Calculated properties

Q: What does ωB97M-V//ωB97X-D3(BJ) give for MoO2(NH2)Br + NH3 → MoO2(NH2)2 + HBr (gas-phase protonolysis) (remark: this method missed its lab check on activation energies; the saddle lies below the separated products)?
A: The activation enthalpy at 298 K (from separated reactants, singlet path) is 53.3 kJ/mol.

Q: What does r2SCAN-D4//ωB97X-D3(BJ) give for the gas-phase ligand exchange PtH(CH3)2Cp + BH3 → PtH2(CH3)Cp + BH2CH3 (remark: not checked against measurements; a lower saddle may exist)?
A: The activation enthalpy at 298 K (from separated reactants, singlet path) is 45.6 kJ/mol.

Task: estimate the r2SCAN-D4//ωB97X-D3(BJ) result for the gas-phase protolysis TaH2Br3 + H2 → TaH3Br2 + HBr (remark: the same calculation in ωB97M-V missed its lab check on activation energies; the saddle lies below the separated products).
Answer: activation enthalpy at 298 K (from separated reactants, singlet path) 143.1 kJ/mol

Task: estimate the ωB97M-V//ωB97X-D3(BJ) result for the gas-phase ligand exchange SiH2I2 + Al(CH3)2Cl → SiHClI2 + AlH(CH3)2 (remark: not checked against measurements; the saddle lies below the separated products).
Answer: activation enthalpy at 298 K (from separated reactants, singlet path) 76.9 kJ/mol

Task: estimate the PW6B95-D3(BJ)//ωB97X-D3(BJ) result for the formation of BBr2SiBrF2 from BBr3 and SiF2 via gas-phase insertion (remark: the same calculation in ωB97M-V missed its lab check on activation energies).
Answer: activation enthalpy at 298 K (from separated reactants, singlet path) 3.2 kJ/mol

Q: What does PW6B95-D3(BJ)//ωB97X-D3(BJ) give for TaI5 + CH3CH2OH → Ta(CH3CH2O)I4 + HI (gas-phase protonolysis) (remark: the same calculation in ωB97M-V missed its lab check on activation energies)?
A: The activation enthalpy at 298 K (from separated reactants, singlet path) is -7.3 kJ/mol.

Q: What does ωB97M-V//ωB97X-D3(BJ) give for HfHCl3 + SiH4 → HfH2Cl2 + SiH3Cl (gas-phase ligand exchange) (remark: not checked against measurements; the saddle lies below the separated products)?
A: The activation enthalpy at 298 K (from separated reactants, singlet path) is 102.6 kJ/mol.

Task: estimate the r2SCAN-D4//ωB97X-D3(BJ) result for the gas-phase oxygen transfer Rh(acac)(cod) + N2O → RhO(acac)(cod) + N2 (acac: acetylacetonate, cod: 1,5-cyclooctadiene) (remark: the same calculation in ωB97M-V missed its lab check on activation energies; a far lower saddle may exist).
Answer: activation enthalpy at 298 K (from separated reactants, triplet path) 150.9 kJ/mol